DFT results

1. amorphous Ga-Zn mixed oxide with a molar Ga-to-Zn ratio of 1:2, Zn atom (bonded to 4 O at 1.91 to 2.06 Å), defect-free, quenched sample 1: LAK on r2SCAN geometries (remark: such values missed their lab check; a learned potential made the glass) zinc-67 quadrupolar coupling C_Q 23.0 MHz
2. aqueous cleavage of the Si-O bond of Si((CH2)3NH2)(OH)2-OSiH3 (a cluster model of a low-k film or a silane's monolayer) by water, 3 further explicit waters, in pure water, an alternative to the lowest path found, associative path: ωB97M-V/C-PCM//B3LYP-D4 (remark: this method missed its lab check) ΔG‡(25 °C, largest rise from reactants or any earlier minimum) 73.2 kJ/mol